Simulation summary

hexagonal NiSc2SbO6 (P63/m); r2SCAN+U+rVV10 (remark: the magnetic order is undecided); maximum local moment m_max: 0.96 Bohr magnetons; magnetisation μ0M: 0.03 T; E(lowest non-FM order) − E(FM): -6 meV per magnetic atom